Q: What does r2SCAN meta-GGA give for DyFeC2 [Amm2, orthorhombic]?
A: The partial DOS of Dy 5d states at E_F per eV and Dy atom is 0.12, the partial DOS of Fe 3d states at E_F per eV and Fe atom is 0.33 and the partial DOS of C 2p states at E_F per eV and C atom is 0.046.